Within r²SCAN, an In atom (bonded to 6 O; 2.51 Å from the defect) at interstitial H (charge -1; as a hydroxyl; nearest metals In at 2.5 Å, In at 2.5 Å, In at 2.6 Å, In at 2.8 Å and In at 3.2 Å) in amorphous In-Ga oxide (In:Ga = 3:1) (remark: not checked against measurements; a learned potential made the glass; metals trap two of the electrons, and in HSE06 such forms are almost never as stable as charge +1; includes a lasting rearrangement of the glass; without the cell's charged background, about 0.2 eV higher per unit of positive charge; with the core hole its sign may differ) is found to have an In 1s binding energy shift in the initial-state approximation, relative to the In mean in the pristine film of -0.14 eV and an In 1s BE shift (initial state only, same atom, defective minus pristine) of -0.06 eV.

Within r2SCAN with a full core hole, an O atom (neighbours Ga at 1.87 Å (which has 4 O), Ga at 1.88 Å (4 O), In at 2.15 Å (5 O); 1.97 Å from the defect) at an O vacancy (charge 0; the missing O was bonded to 3 In and 1 Ga; nearest metals In at 1.7 Å, In at 2.0 Å, Ga at 2.2 Å, In at 2.7 Å and Ga at 3.3 Å) in amorphous InGaO_x (In/Ga = 2/1) (smeared by 1 eV, energy axis anchored to the peak position measured for ZnO) (remark: not checked against measurements; a learned potential made the glass; includes a lasting rearrangement of the glass) is found to have an absolute height of the 1st of 2 peaks in the oxygen K-edge absorption spectrum of 1.46 Mb and an oxygen K-edge photoabsorption cross section at peak 2 of 2 of 0.60 Mb.

A surface Hf atom (bonded to 5 O, and to P of the adsorbate; 0.9 Å below the adsorbate-free surface's top heavy atom) beside intact adsorbed PH3 on bare m-HfO₂(001) surface (at a coverage of 0.95/nm²) was studied in HSE06 ΔSCF on r2SCAN+rVV10 geometries (remark: its lab check passed, but had no case like this; the surface is metastable, as it has a lower form; its calibration, in a metal, may not carry over; less sure for a transition metal in a compound), where its EB(Hf 4f7/2) (adsorbate-free surface E_vac = 0, calibrated to one experimental line) equals 22.05 eV.

Within r²SCAN, an O atom (neighbours Ga at 1.84 Å (which has 4 O), In at 2.17 Å (5 O), In at 2.44 Å (6 O), In at 2.49 Å (5 O); 2.49 Å from the defect) at an O vacancy with one H 2.1 Å away (charge -1; as H on metal; the missing O was bonded to 1 In and 2 Ga; the metals nearest to the vacant site are Ga at 1.6 Å, Ga at 1.6 Å, In at 2.3 Å, Ga at 3.5 Å and Ga at 3.8 Å) in amorphous InGaZnO_x (In/Ga/Zn molar ratio 2/3/1) (remark: not checked against measurements; a learned potential made the glass; metals trap two of the electrons, and in HSE06 such forms are almost never as stable as charge +1; without the cell's charged background, about 0.2 eV higher per unit of positive charge; with the core hole its sign may differ) is found to have an O 1s binding energy shift in the initial-state approximation, relative to the O mean in the pristine film of -0.10 eV and an O 1s BE shift (initial state only, same atom, defective minus pristine) of -0.40 eV.

α-quartz SiO₂(0001) with 9.7 geminal silanols per nm², following Cl-for-OH substitution at 9.7 per nm² (1.44 nm² surface cell) was studied in r2SCAN+rVV10 (remark: a rebuilt layer, which a real surface needn't reach; from a provisional projection), where its ⟨ICOHP⟩ of intact Si–O back bonds, before modification, surface Si sites taking up 1 added Cl equals -9.00 eV and its mean ICOHP per intact Si–O back bond in the modified surface, surface Si carrying 1 added Cl equals -8.84 eV.

An ordered monolayer of the alcohol C4H10O (R-OH → RO* + ½ H2, R = butyl) on bare (111)-oriented silver surface (surface density 5.56 molecules per nm², 2 in each cell) was studied in rev-vdW-DF2, where its number of gauche defects in the tails equals 0 per cell, its average number of bonds between adsorbate and surface, Nb equals 2.5 per molecule and its mean bond length between adsorbate O and surface Ag equals 2.27 Å.

Within optB88-vdW//rev-vdW-DF2, the dissociation of adsorbed CH₃CH₂OH into CH₃CH₂O* and H* on Rh(111) bearing 1.3 hexafluoroacetylacetonate per nm² (1.57 nm² cell, hfac: hexafluoroacetylacetonate) (remark: the same calculation in rev-vdW-DF2 missed its lab check on clean surfaces' barriers; the clean surface's cell may differ in width) is found to have a ΔEa,app (covered − clean), with gas-phase reference states of -0.18 eV.

A nearest-neighbor Hᵢ–Li_Al pair in AlN (aluminum nitride) (charge 0, spin 1/2, about Cs symmetry, nucleus: N with 4 Al at 1.88 to 1.90 Å, 2.9 Å from the atom with the most spin, mean of 2 alike) was studied in HSE06, where its isotropic hyperfine parameter A_iso of ¹⁴N equals 2.84 MHz, its ¹⁴N anisotropic hyperfine constant b (A∥ = a + 2b) equals 2.56 MHz, its ¹⁴N quadrupole coupling constant e²qQ/h equals 0.17 MHz, its electric field gradient asymmetry parameter equals 0.49, its Voronoi spin population of the atom equals 0.043 electrons and its PAW-sphere s spin population of the atom equals 0.002 electrons.

Within transition-state theory with Eckart tunneling on ωB97M-V//ωB97X-D3(BJ), the gas-phase ligand metathesis Zr(N(CH₃)₂)4 + Si₂H₆ → ZrH(N(CH₃)₂)3 + CH₃N(CH₃)SiH₂SiH₃ (remark: not checked against measurements) is found to have a log10 of the per-collision reaction probability at 100 °C in the high-pressure limit of -9.2, a log10 of the per-collision reaction probability at 200 °C in the high-pressure limit of -8.7, a log10 of the per-collision reaction probability at 300 °C in the high-pressure limit of -8.2 and a log10 of the per-collision reaction probability at 400 °C in the high-pressure limit of -7.9.

An O atom (bonded to 2 In and 1 Ga at 1.89 to 2.18 Å) in amorphous InGaZnO_x (In/Ga/Zn molar ratio 3/1/1) (quenched, defect-free, sample ID 5) was studied in LAK on r2SCAN geometries (remark: such values missed their lab check; a learned potential made the glass), where its ¹⁷O quadrupolar coupling constant C_Q equals 3.23 MHz.

(100) cleavage through a layer of substitutional S on Mo sites in Mo (molybdenum) (Im3̄m, No. 229) (2.52 S atoms/nm² (1 per 4 primitive in-plane cells), charge-neutral supercell, cleavage plane between atomic layers 1.58 Å apart, S in the crystal prior to cleavage) was studied in r²SCAN (remark: r2SCAN probably overstates the clean faces' magnetism), where its Bader charge on S equals -1.01 e, its minimum S-Mo distance equals 2.461 Å and its sheet-normal dilatation equals 0.00 Å.

H₃O⁺-assisted hydrolysis of In(OH)F(H₂O)–NHIn(OH)₂(H₂O) (a cluster mimicking InN) at the In–N bond in water (1 M etchant, +3 explicit H2O, hydrolytic cleavage) was studied in ωB97M-V/SMD//B3LYP-D4 (remark: this method missed its lab check; the change with temperature is unreliable; the metal has fewer neighbors than in many solids, so may react far more easily than its film; the metal may hold too few waters; ωB97M-V's barriers on metals are below measured ones; forms with a further bridge, which can be much lower, were left out), where its base-10 logarithm of the per-bond Eyring rate in s⁻¹ at 80 °C and an etchant concentration of 1 mol L⁻¹ equals 0.9 and its base-10 logarithm of the per-bond Eyring rate in s⁻¹ at 160 °C and an etchant concentration of 1 mol L⁻¹ equals 2.9.

A defect pair of a fluorine interstitial and a vanadium substitutional on silicon in 4H-silicon carbide (P6₃mc, No. 186) (4H polytype, charge +2, on the Si site with 4 C at 1.88 to 1.89 Å, atom: V with 1 F at 1.88 Å, 4 C at 1.92 to 2.05 Å and 3 Si at 2.51 to 2.52 Å, part of the defect) was studied in r²SCAN, where its ground-state Bader charge of V equals 1.63 e.

the Al_Ta substitutional defect at the (101̄2) twin boundary in WC-type TaN (solute on the Ta site 2.3 Å away from the interface plane, boundary area of 0.69 nm² per solute atom) was studied in r²SCAN (remark: not checked against measurements), where its ΔE_seg from a substitutional site in bulk TaN (negative = attractive) equals 0.02 eV.

Within r²SCAN, an O atom (of a hydroxyl; neighbours Ga at 1.91 Å (which has 5 O), Ga at 1.98 Å (6 O); H at 0.968 Å; 0.97 Å from the defect) at interstitial H (charge -1; as a hydroxyl; nearest metals Ga at 2.4 Å, Ga at 2.6 Å, Ga at 2.8 Å, Ga at 2.8 Å and Ga at 2.9 Å) in Ga₂O₃ (amorphous) (remark: not checked against measurements; a learned potential made the glass; metals trap two of the electrons; without the cell's charged background, about 0.2 eV higher per unit of positive charge; with the core hole its sign may differ) is found to have an O 1s binding energy shift in the initial-state approximation, relative to the O mean in the pristine film of 0.54 eV and an O 1s BE shift (initial state only, same atom, defective minus pristine) of 0.87 eV.

The reaction Si-O + CH3OH → Si-OCH3 + H-O of one molecule with one Si-O bond in amorphous phase of La₂Si₂O₇ (for one representative 1.66 Å Si–O bond, attacked Si coordinated by 4 O, leaving O by 2 Si, Si–O–Si angle 118°) was studied in rev-vdW-DF2 on r2SCAN+rVV10 geometries (remark: barely checked against measurements; a learned potential made the glass; other bonds change too; probably about 0.2 eV too low, to judge by coupled cluster on molecules; the search is unsure in glasses with a metal; includes the molecule's move from another atom, where it may react more easily), where its energy barrier relative to the most stable pre-reaction complex at the bond equals 1.14 eV.

the reaction Co(EtCp)2* → Co(EtCp)* + (EtCp)* on Si-terminated CoSi2(111) precovered with 2.7 N(CH3)2 per nm² (surface cell area 1.49 nm²) was studied in optB88-vdW//rev-vdW-DF2 (remark: the same calculation in rev-vdW-DF2 missed its lab check on clean surfaces' barriers), where its energy barrier for the surface reaction from the adsorbed initial state equals 2.42 eV and its transition-state energy relative to the gas-phase reactant equals 0.77 eV.

Within r²SCAN, a free-standing 1.88 nm thick (101) film of Os2Al3 (I4/mmm) (31 atomic layers, both faces Al-terminated and cut 0.59 Å above the next Al layer, 300 K, current along [010], by projection on atomic spheres) (remark: magnetic here, unlike the bulk, perhaps spuriously; functionals differ widely on its moments) is found to have a relative contribution of atomic layer 7 from the top (aluminum) to the ballistic conductance of 0.8 %, a relative contribution of atomic layer 8 from the top (osmium) to the ballistic conductance of 7.6 %, a relative contribution of atomic layer 9 from the top (osmium) to the ballistic conductance of 7.1 %, a relative contribution of atomic layer 10 from the top (aluminum) to the ballistic conductance of 0.7 %, a relative contribution of atomic layer 11 from the top (aluminum) to the ballistic conductance of 0.3 % and a relative contribution of atomic layer 12 from the top (aluminum) to the ballistic conductance of 0.8 %.

Within LAK with a full core hole on r2SCAN geometries, an O atom (neighbours Ga at 1.90 Å (which has 4 O), Zn at 2.20 Å (4 O), In at 2.24 Å (6 O), In at 2.25 Å (5 O)) in amorphous InGaZnO_x (In/Ga/Zn molar ratio 1/1/2) (pristine structure from quench run 7, 1 eV line broadening, absolute energy scale set by the measured peak of ZnO) (remark: not checked against measurements; a learned potential made the glass) is found to have an absolute height of the 1st of 3 peaks in the oxygen K-edge absorption spectrum of 1.49 Mb, an oxygen K-edge photoabsorption cross section at peak 2 of 3 of 0.65 Mb and an O K-edge NEXAFS cross section at the 3rd of 3 maxima of 0.49 Mb.

Within LAK on r2SCAN geometries, diamond (Fd-3m) with Sn_C defects at a concentration of 1.4×10²¹ cm⁻³ (site fraction 0.781%) (regularly spaced neutral dopants, constrained to the pristine r2SCAN cell, no SO coupling) (remark: not checked against measurements) is found to have a change in energy with doping of the lowest level arising from valence band edge splitting of -0.547 eV, a spectral weight carried by the lowest component of the split valence band maximum of 42 %, a dopant-induced energy shift of the second-lowest-lying state split from the valence-band edge of 0.471 eV and a second-lowest-sublevel spectral weight of the split valence band edge Ev of 55 %.

The reaction La* + Cl* + HBr(g) → LaBr* + HCl(g) at a top La atom (originally bonded to 8 Cl) on LaCl₃ (101̄0) surface (1.96 nm² surface cell) was studied in ωB97M-V//r2SCAN+rVV10 (remark: not checked against measurements), where its energy change on ligand uptake equals -0.09 eV.

the gas-phase ligand exchange Pt(acac)2 + Al(CH3)2Cl → Pt(acac)Cl + Al(acac)(CH3)2 (acac: acetylacetonate) was studied in PBE0-D3(BJ)//ωB97X-D3(BJ) (remark: not checked against measurements), where its enthalpy change at 298 K from the separated reactants to the singlet activated complex of step 2 of 2 equals -82.5 kJ/mol.

Sr on Ge's site in diamond-cubic Ge (Fd-3m) was studied in HSE06 (remark: an unsure finite-size correction; not converged with the cell's size; a charge may not be stable; unreliable, as a larger cell changes the relaxation energy greatly; this method missed its lab check on levels), where its relaxation energy for electron capture in charge state -1 equals 0.31 eV.

a free film of layered hexagonal (P63/mmc) ZnO (unpassivated, estimated from bulk and surface energies only) was studied in PBEsol on r2SCAN+rVV10 geometries (remark: the same calculation in r2SCAN+rVV10 missed its lab check; rough under about 2 nm), where its thickness below which it is more stable than the wurtzite (P63mc) phase (at that phase's density) equals 1.3 nm.